DFT results

A film with its surfaces parallel to the (110) planes of MgScY₂ (about 7 Å thick, with Al for the outermost Mg) was studied in DFT-LDA, where its average DOS within approximately ±0.2 eV of the Fermi level equals 1.555 states/eV per atom.

Within PBEsol+D3(BJ), the α-copper(I) tetrabromoaluminate (101) surface (P-42c) (10.0 Å film) is found to have an electron affinity (EA) of 2.87 eV.

A neutral Bi vacancy in a sheet of bismuth selenobromide (36-atom cell) was studied in mBEEF (remark: doubtful), where its ionisation energy equals 7.06 eV.

Within DFT-LDA, Mn3Al (Pm-3m) is found to have a net magnetic moment μ of 1.03 μB/atom.

orthorhombic Co₃IrSi₂ (Pmc2₁) was studied in r2SCAN+rVV10, where its average DOS within approximately ±0.4 eV of the Fermi level equals 0.587 states/eV per atom, its spin polarization ratio near the Fermi energy equals -38.56 % and its largest single-site spin moment (m_max) equals 1.401 Bohr magnetons.

Within HSE06 hybrid DFT, Rb-site Ba in orthorhombic AuBiRb₂ (Cmcm) (1 in 16) is found to have a calculated width of the largest electronic gap close to E_F of 1.200 eV and a calculated energy of the lowest unoccupied state relative to the highest occupied state of 0.000 eV.

Within r2SCAN meta-GGA, trigonal C₃Hf₇N₅Zr (P3m1) is found to have an a-axis length of 3.182 angstrom and a c lattice constant of 21.96 angstrom.

Within GAM, tetragonal Ba₂CuSn₄Zn₃ (P-4m2) is found to have an average DOS within approximately ±0.4 eV of the Fermi level of 0.323 states/eV per atom.

the orthorhombic rubidium metavanadate (010) surface (Pbcm) (5.7 Å film) was studied in BLYP (remark: doubtful: it includes the strain energy of another functional's geometry), where its γ_surf equals 0.15 J/m^2.

Ti substituting for In (site 1 of 2) in InSb-IV (Cmcm) (1 in 12) was studied in OFR2, where its average DOS within approximately ±0.4 eV of the Fermi level equals 0.448 states/eV per atom.

The (11-20) surface of ScSe (P-6m2) (16.3 Å film) was studied in rev-vdW-DF2, where its average DOS within approximately ±0.2 eV of the Fermi level equals 1.114 states/eV per atom.

A neutral Ni vacancy in orthorhombic Ni₂TeY₅ (Fmmm) (32-atom cell, from the pure elements) was studied in HSE06 hybrid DFT (remark: doubtful: it includes the strain energy of another functional's geometry), where its E_form equals 1.57 eV.

tetragonal CrMn₄Nb₅ (P4/mmm) was studied in HSE12, where its calculated E_gap equals 0.00 eV.

Within GW (G0W0 from r2SCAN), orthorhombic BaPdS₂ (Cmcm) is found to have a calculated E_gap of 1.02 eV.

A neutral Ti self-interstitial in orthorhombic CaMg₂O₇Ti₂ (Imm2) (24-atom cell) was studied in DFT (PBEsol) (remark: doubtful: the moment doesn't fit the electron count, so bands are partly filled on this k-mesh), where its total spin moment m_s of the cell equals 2.458 Bohr magnetons and its largest single-site spin moment (m_max) equals 0.591 Bohr magnetons.

Within r2SCAN meta-GGA, the monoclinic HfMg₂N₆Zr₃ (010) surface (C2/m) (4.8 Å film) is found to have a γ_surf of 2.62 J/m^2.